Simulation summary

With PBEsol, we obtain for TaTiN in P4/nmm a calculated energy gap of 0.00 eV.

With TPSS, we obtain for a (010)-oriented surface of SnSi₆C in Cm (3.6 Å slab) a calculated energy gap of 0.56 eV.

With PBEsol, we obtain for a (112̄0)-oriented surface of Ni₃GeSi in P6̄m2 (7.6 Å slab) a calculated energy gap of 0.00 eV.

Calculations on In₂La₆N in Fm3̄m with mBEEF yield a calculated energy gap of 0.00 eV.

With WC, we obtain for the (111) surface of Mg2C in Fm-3m (12.5 Å film) a calculated energy gap of 0.78 eV.

With vdW-DF-C09, we obtain for SnPbTe₂ in P2₁/m a calculated energy gap of 0.34 eV.

With HSE06, we obtain for a (112̄0) slab of RuB (about 7 Å thick, with iron in place of the outermost ruthenium) a calculated energy gap of 0.00 eV.

With HSE06+D3(BJ), we obtain for a sheet of ErSCl in Pmmn (1 layer) a calculated energy gap of 3.64 eV.